Simulation summary

crystal  system  functional  remark  reaction energy per molecule (from the uncoated surface and the gas, negative if favourable) [eV]
unmodified iridium (111)  ordered monolayer of the thiol C12H10S (R-SH → RS* + ½ H2, R = biphenyl-4-yl), packing density 4.49 molecules/nm², 2 per supercell  optB88-vdW on rev-vdW-DF2 geometries  not checked against measurements; a thicker slab probably binds a little more strongly  -2.23
bare rutile SnO2(110)  ordered monolayer of the sulfonic acid C10H5F17O3S (R-SO3H → RSO3* + H*, R = 1H,1H,2H,2H-perfluorodecyl, H* on a surface anion), 2.33 molecules per nm², 1 per cell  r2SCAN+rVV10 on rev-vdW-DF2 geometries  not checked against measurements; sensitive to the slab's thickness  -4.25